DFT results

Compound  Space group  Method  Remark  Formation enthalpy [eV per atom]
ordered YAl0.5In0.5N2  Cmmm, #65  optB88-vdW  doubtful: it includes the strain energy of another functional's geometry  -1.29
Sr2Au6Pb  Fm-3m  DFT (PBEsol)  -  -0.39
Ca3SeO6  R-3  SevenNet-l3i5 (machine-learned potential)  -  -2.14
Ca2Rh  I4/mcm  r2SCAN meta-GGA  -  -0.33
FeIr4Al3  P4/mmm  DFT (PBEsol)  -  -0.68
SnIn2Ti5  I4/mmm, #139  DFT (PBEsol)  -  -0.29
In2BiSb  P-4m2  SevenNet-0+D3(BJ) (machine-learned potential)  -  0.04
CrTi2NbN4  C2/m  MACE-MPA-0 (machine-learned potential)  -  -1.23